Computed values

compound; case; method; remark; result
Si; complex of C on a lattice site and Sb on a lattice site, charge -1, Cs but nearly C3v symmetry, local vibrational mode: the 2nd highest of 2; HSE06 at r2SCAN's lattice; -; harmonic wavenumber (64-site cell, one k-point) 729 cm-1
SiO2-covered Si(001) (model #2); "O atom (bonded to 2 Si at 1.62 to 1.64 Å with an angle of 142°; 3.5 Å from the defect's centre; 1.4 Å into the amorphous SiO2 from the interface) at a Si dangling bond (backed by three Si, a model of the Pb1 centre) (charge +1; 1.4 Å into the Si from the interface) in a stack"; r2SCAN ΔSCF on HSE06 geometries; "atoms' shifts narrowly missed their lab check; one small model of the interface"; core-level O 1s binding-energy shift (relative to the mean line inside the amorphous SiO2 without the defect) 0.08 eV